Simulation summary

When trigonal Y3ScC2Se2 (space group P3m1, trigonal) is calculated with optB88-vdW, the mean atomic volume is 19.3 Å³ per atom.